## tetragonal Y2SiS (space group I41/amd), Cl_S center, dopant: Cl, 25%
LAK results
near-Fermi-level density of states (DOS, window half-width ≈ 0.4 eV): 0.172 states/eV per atom

## hexagonal CaNb6Sn6 (space group P6/mmm), Bi_Sn center (site 2 of 3), substitution level 1/18
HSEsol results
near-Fermi-level density of states (DOS, window half-width ≈ 0.4 eV): 0.326 states/eV per atom

## Cd4HgSeTe4 (space group P1)
r2SCAN meta-GGA results
mean Hg–neighbor distance (4 nearest neighbors): 2.811 Å

## cubic Ti4Cu5Ag7 (space group P-43m)
r2SCAN meta-GGA results
formation energy per atom: 0.13 eV/atom

## monoclinic Sr4Sn2Bi5 (space group P2/m)
r2SCAN meta-GGA results
shortest interatomic contact: 2.851 Å

## Mg2Sc3Pd3 (space group P63/mcm), neutral Sc vacancy, 32-atom cell, from the pure elements
r²SCAN+SOC results
remark: doubtful: it includes the strain energy of another functional's geometry
energy of formation: 2.82 eV

## SrLu2O4 (space group Cmcm), In substituting for Sr, 1 in 4
HSE06 hybrid DFT results
ΔE_sub: 4.76 eV

## ScZrF6 (space group Fm-3m), Lu substituting for Zr, 1 in 4
DFT (PBEsol) results
ΔE_sub: -2.56 eV

## MgAg3In3, film with its surfaces parallel to the (0001) planes, ~11 Å thick, indexed on the ordered crystal's axes, outermost In replaced by Sn
DFT (PBEsol) results
avg. NN distance r_NN: 2.861 Å
thickness excluding van der Waals radii: 9.610 Å
substituent–host NN distance in the slab: 2.851 Å

## trigonal LaAu2ZnGa2 (space group P-3m1), (11-20) face, 8.7 Å slab
DFT (PBEsol) results
near-Fermi-level density of states (DOS, window half-width ≈ 0.2 eV): 0.665 states/eV per atom

## orthorhombic YScPd4Cu2 (space group Cmmm)
BEEF-vdW results
remark: doubtful: it includes the strain energy of another functional's geometry
energy of mixing ΔE_mix (reference states: ScPd2Cu and YPd2Cu, both in space group I4/mmm): 8.541 meV atom⁻¹

## MgCd5S4Te2 (space group P3m1), neutral Te vacancy (next to 1 Cd and 3 Mg), 36-atom cell, from the pure elements
PET-OMAD-S (machine-learned potential) results
energy of formation: 2.34 eV

## tetragonal Zr2NbAg (space group P4/mmm), (110) face, 9.6 Å slab
DFT-LDA results
WF: 3.72 eV

## α-SnSe, ultrathin sheet, 1 layer thick
MS2 results
orientationally averaged effective hole mass (harmonic average): 0.190 m_e

## tetragonal NbRh2Al3 (space group P4/mmm), (110) face, 6.2 Å slab
rev-vdW-DF2 results
WF: 4.68 eV

## CoPt4Ni3Si8 (space group Pm), Fe substituting for Pt (site 1 of 4), 1 in 8
DFT (PBEsol) results
ΔE_sub: 0.41 eV

## MgZn2Se3 (space group I-4m2)
PBEsol+D3 results
calculated smallest direct gap: 1.683 eV

## orthorhombic AuAg (space group Pmma), (110) face, 12.2 Å slab
AM05 results
calculated energy gap: 0.00 eV

## rhombohedral Cd5Zn2Se3Te4 (space group R3m)
DFT-LDA results
calculated E_gap (HOMO-LUMO): 0.041 eV

## monoclinic Ag8Zn2Ga (space group C2/m), (110) face, 7.8 Å slab
SOGGA results
remark: doubtful: it includes the strain energy of another functional's geometry
surface energy: 1.28 J m-2

## ordered PtS0.5Se1.5, neutral Vac_Se center (site 2 of 6) in a sheet, 36-atom cell, chemical potentials of the pure elements
DFT (PBEsol) results
energy of formation: 1.89 eV

## cubic Sc2RhZn (space group Fm-3m)
DFT (PBEsol) results
lowest optical phonon frequency at Γ (imaginary shown as negative): 90.35 cm⁻¹

## SrMnRhGe2, film with its surfaces parallel to the (100) planes, t ≈ 8 Å, outermost Mn atoms replaced with Fe
HISS results
near-Fermi-level density of states (DOS, window half-width ≈ 0.2 eV): 0.289 states/eV per atom
spin polarization near E_F: 18.24 %
largest atomic spin magnetic moment: 4.022 μB

## CrCoIr2 (space group P4/mmm)
MACE-MPA-0 (machine-learned potential) results
polycrystalline shear modulus in the Voigt-Reuss-Hill approximation: 188.3 GPa
E_VRH: 461.6 GPa
Poisson's ratio ν_H in the Hill approximation: 0.225
speed of sound (longitudinal, polycrystalline): 5.809 km s⁻¹
speed of sound (shear waves, polycrystal): 3.459 km s⁻¹
Debye temperature Θ_D from the average sound velocity: 484.1 K

## Cd2SSe (space group Pmm2), Ga substituting for Cd (site 5 of 6), 1 in 16
r²SCAN-L results
remark: doubtful: it includes the strain energy of another functional's geometry
ΔE_sub: 0.93 eV

## LuAG (Lu3Al5O12), Hf_Lu center, substitution level 1/12
AM05 results
total spin magnetic moment of the cell: 0.998 μB
largest atomic spin magnetic moment: 0.479 μB

## NbMoSe4, ultrathin sheet
GFN1-xTB (tight binding) results
near-Fermi-level density of states (DOS, window half-width ≈ 0.4 eV): 0.704 states/eV per atom

## rhombohedral ordered Sn0.5GeSi1.5N4 (space group R-3m), As_N center (next to 1 Ge and 3 Si), substitution level 1/16
MACE-MPA-0 (machine-learned potential) results
ΔE_sub: 4.18 eV

## trigonal PdAuSnBi (space group P3m1)
optB88-vdW results
near-Fermi-level density of states (DOS, window half-width ≈ 0.4 eV): 0.456 states/eV per atom

## cubic CrIr3 (space group Pm-3m)
MACE-MPA-0 (machine-learned potential) results
speed of sound (longitudinal, polycrystalline): 5.913 km s⁻¹
speed of sound (shear waves, polycrystal): 3.521 km s⁻¹
Debye temperature Θ_D from the average sound velocity: 481.4 K

## Ti4CdAg (space group Pmmn)
PET-OMat-S (machine-learned potential) results
average volume per atom: 17.8 Å³ per atom

## rhombohedral Ti3VO6 (space group R3)
r2SCAN meta-GGA results
ρ: 4.655 g/cm3
avg. NN distance r_NN: 1.984 Å
cell parameter a: 5.073 Å
cell length c: 13.95 Å
mean V–neighbor distance (6 nearest neighbors): 2.076 Å
mean Ti–neighbor distance (6 nearest neighbors): 2.029 Å